Computed values

Calculations on randomly placed Al atoms on Ir sites in Ir [Fm-3m] (2.9 per 100 lattice sites) with r²SCAN on PBEsol geometries yield an approx. Ir share of PDOS(E_F) of 100 % and an approx. Al share of PDOS(E_F) of 0.0 %.
With ωB97M-V//ωB97X-D3(BJ), we obtain for gaseous Si(tBu)Cl (name: (tert-butyl)chlorosilicon) (remark: not checked against measurements) an adiabatic ionization energy of 8.01 eV.
Calculations on a free-standing (001) film of 12 cation layers cut from polar orthorhombic (Pca21) HfO2 (polar axis c, bare, faces named by its polarization as cut) with r²SCAN on r²SCAN+rVV10 geometries (remark: not checked against measurements; the film left that phase as it relaxed, and what it became depends on the search; the phase may yet survive in DFT; a lower form may have been missed) yield a slab energy in excess of the bulk crystal divided by the total area of both surfaces of 1.737 J m⁻², an energy with respect to the bulk monoclinic (P21/c) phase of 298.4 meV per cation and a vacuum level difference between the polar faces (positive minus negative) of 0.02 eV.
With r²SCAN+SOC, we obtain for Zr₉Pt₁₁ [I4/m, no. 87] (r2SCAN structure) an average Fermi velocity of 2.37 ×10⁵ m/s.
Calculations on the N–vacancy complex (N_O–V_O) in HfZrO₄ [Pc, no. 7] (polar orthorhombic phase, Hf and Zr in alternate (001) planes, charge 0, spin 1/2, on the O site with 1 Hf and 2 Zr at a mean 2.11 Å and the O site with 2 Hf and 2 Zr at a mean 2.19 Å, about C1 symmetry, nucleus: O with 2 Zr at 2.06 to 2.13 Å and 1 Hf at 2.14 Å, 2.13 Å from the atom with the most spin) with DD-PBE0 on HSE06 geometries yield an isotropic part of the ¹⁷O hyperfine tensor of -7.68 MHz, a uniaxial hyperfine constant b of the oxygen-17 nucleus (A∥ = a + 2b) of -3.06 MHz, an electric quadrupole interaction constant eQV_zz/h of O-17 of 1.03 MHz and a net spin within the atom's Voronoi cell of 0.045 electrons.
Calculations on the reaction cod* + O* → cyclo[CCH2CH2CHCHCH2CH2CH]* + OH* on Ru(0001) (cod: 1,5-cyclooctadiene) with harmonic transition-state theory on RPBE//rev-vdW-DF2 yield a common logarithm of the rate constant of the forward reaction in s⁻¹ per site, at 200 °C and unit coverages of 0.7, a common logarithm of the rate constant of the forward reaction in s⁻¹ per site, at 300 °C and unit coverages of 2.9, a common logarithm of the rate constant of the forward reaction in s⁻¹ per site, at 400 °C and unit coverages of 4.5 and a log10 k_b (s⁻¹ per site, unit coverages) at 300 °C of 5.2.
Calculations on the reaction HexSH → C6H13S* + H* (by S-H scission, opening one of the surface's Si-O bonds; HexSH = hexanethiol) on methylated amorphous SiO₂ with 2.8 × 10¹⁴ Si-CH₃/cm² and 1.4 × 10¹⁴ OH/cm² (SiOCH model) (1.45 nm² cell) with r²SCAN+rVV10 (remark: one patch of a glass that a learned potential made; the slab may have a lower form) yield a bond distance of the new H-O bond in the final state of 0.97 Å and a bond distance of the new S-Si bond in the final state of 2.16 Å.
Calculations on a Ga-site vacancy in InGaZnO₄ [P2/m, no. 10] (with its cations ordered, in its lowest form at each charge) with HSE06 (remark: a doubtful state; the supercell may bias an open shell's anisotropy; not checked against measurements) yield a ΔE_f (q = 0) at a hydrostatic volume change ΔV/V_0 = -1.5% of 83 meV, a ΔE_f (q = 0) at a hydrostatic volume change ΔV/V_0 = +1.5% of -120 meV, a ΔE_form (-2% biaxial strain, (001) plane, q = 0) of 249 meV, a ΔE_form (+2% biaxial strain, (001) plane, q = 0) of -385 meV, a change in defect formation energy at -1% strain under uniaxial stress along [100], charge state 0 of 48 meV and a change in defect formation energy at +1% strain under uniaxial stress along [100], charge state 0 of -59 meV.